[DD-RSH-CAM, as a correction to r²SCAN+rVV10] (1 1 0) ordered Mg₀.₇₅Zn₀.₂₅Te surface in No. 215: ionisation energy (DD-RSH-CAM) = 6.52 eV, DD-RSH-CAM electron affinity = 3.06 eV